Calculated properties

Within LDA, Sr2SI2 in Ibam (remark: doubtful: it relaxed to a cell whose proportions differ from the given one's by over 8%) is found to have a directional harmonic mean hole mass ⟨1/m_h*⟩⁻¹ of 1.204 m₀.
SnSiO4 in P21 (+1.5% uniaxial strain along [001]) was studied in PBE (remark: doubtful), where its directional harmonic mean hole mass ⟨1/m_h*⟩⁻¹ equals 4.570 m₀.
Within LDA, SrHfO3 in P4/mbm is found to have a directional harmonic mean hole mass ⟨1/m_h*⟩⁻¹ of 1.189 m₀.
Li3LaPAs in P3m1 was studied in AM05, where its directional harmonic mean hole mass ⟨1/m_h*⟩⁻¹ equals 0.458 m₀.
Within r²SCAN, InGa2Sb2As in P3m1 (at a pressure of 6 GPa) is found to have a directional harmonic mean hole mass ⟨1/m_h*⟩⁻¹ of 0.107 m₀.
Ba2TiSnO6 in P4/mmm (uniaxial strain ε = +1.5% along [110]) was studied in r²SCAN (remark: doubtful), where its directional harmonic mean hole mass ⟨1/m_h*⟩⁻¹ equals 1.273 m₀.
Ba2Bi2O2Se3 in C2/m (uniaxial strain ε = +0.75% along [010]) was studied in PBEsol (remark: doubtful), where its directional harmonic mean hole mass ⟨1/m_h*⟩⁻¹ equals 0.444 m₀.
cubic perovskite YAlO3 in Pm-3m was studied in PBE, where its directional harmonic mean hole mass ⟨1/m_h*⟩⁻¹ equals 0.739 m₀.
TiSiC2 in P3m1 was studied in LDA (remark: doubtful), where its directional harmonic mean hole mass ⟨1/m_h*⟩⁻¹ equals 0.690 m₀.
Within PBE, MgZnSn2O6 in R3 is found to have a directional harmonic mean hole mass ⟨1/m_h*⟩⁻¹ of 2.253 m₀.
ScPO4 in I-4 was studied in r²SCAN (remark: doubtful), where its directional harmonic mean hole mass ⟨1/m_h*⟩⁻¹ equals 2.076 m₀.
SnGeSi2O8 in Pmmm was studied in r²SCAN+rVV10, where its directional harmonic mean hole mass ⟨1/m_h*⟩⁻¹ equals 1.368 m₀.
Cs2Ag2TiTe4 in P42/mcm was studied in LDA (remark: doubtful), where its directional harmonic mean hole mass ⟨1/m_h*⟩⁻¹ equals 0.646 m₀.
HfSi3O8 in C2/m (lattice fixed to that of GeSi3O8) was studied in PBEsol, where its directional harmonic mean hole mass ⟨1/m_h*⟩⁻¹ equals 1.408 m₀.
Within PBE, ZnSiO3 in C2/m is found to have a directional harmonic mean hole mass ⟨1/m_h*⟩⁻¹ of 1.453 m₀.
P2Se5 in Fdd2 was studied in PBE, where its directional harmonic mean hole mass ⟨1/m_h*⟩⁻¹ equals 0.917 m₀.
Within PBE, Pb5STe4 in I4/mmm (at a pressure of 1.5 GPa) is found to have a directional harmonic mean hole mass ⟨1/m_h*⟩⁻¹ of 0.128 m₀.
Within LAK, CuAu-ordered GaAlAs2 in P-4m2 is found to have a directional harmonic mean hole mass ⟨1/m_h*⟩⁻¹ of 0.210 m₀.
AlIn2Ga3N6 in Cm (uniaxial strain ε = +0.5% along [100]) was studied in PBE, where its directional harmonic mean hole mass ⟨1/m_h*⟩⁻¹ equals 0.343 m₀, its strain energy equals 0.201 meV atom⁻¹ and its uniaxial stress (+ tensile, − compressive) equals 1.095 GPa.
Rb2LiRhF6 in P-3m1 was studied in PBE (remark: doubtful), where its directional harmonic mean hole mass ⟨1/m_h*⟩⁻¹ equals 8.523 m₀.
Mg2CdHg2Te5 in I-4m2 (+3% biaxial strain in (110), no Poisson relaxation) was studied in PBE, where its directional harmonic mean hole mass ⟨1/m_h*⟩⁻¹ equals 0.142 m₀.
Within PBEsol+D3(BJ), In3SbS2Se4 in Cm is found to have a directional harmonic mean hole mass ⟨1/m_h*⟩⁻¹ of 0.520 m₀.
Ga2Al2SiO8 in Cm ((001) biaxial strain, ε = -0.75%) was studied in r²SCAN, where its directional harmonic mean hole mass ⟨1/m_h*⟩⁻¹ equals 3.791 m₀, its strain energy equals 1.568 meV atom⁻¹ and its average of the two in-plane principal stresses (tension taken as positive) equals -2.971 GPa.
ZrTi3O8 in Cm (+3% biaxial strain in (010), no Poisson relaxation) was studied in PBEsol, where its directional harmonic mean hole mass ⟨1/m_h*⟩⁻¹ equals 2.239 m₀, its strain energy equals 22.57 meV atom⁻¹ and its average of the two in-plane principal stresses (tension taken as positive) equals 9.434 GPa.